Computed values

Al₂Sc₄InYN₈ (Cm, no. 8) | RPBE (remark: doubtful: it includes the strain energy of another functional's geometry) | ΔE_f -1.3 eV atom⁻¹
Si₃C₅, atomically thin sheet, biaxially strained in plane by +1.6% | GFN1-xTB (tight binding) (remark: doubtful: the gap is so narrow that the bands may be crossed or inverted) | computed electronic band gap 0.1 eV